Simulation summary

InAlP2 (space group P-4m2), Au on Al's site; DFT-HSE06 (remark: this charge state isn't settled); nearest-neighbour Au–P distance, charge state +1 2.38 Å; off-center displacement of Au (charge state +1) 0.17 Å; nearest-neighbour Au–P distance, charge state 0 2.43 Å; off-center displacement of Au (charge state 0) 0.03 Å; nearest-neighbour Au–P distance, charge state -1 2.44 Å; off-center displacement of Au (charge state -1) 0.04 Å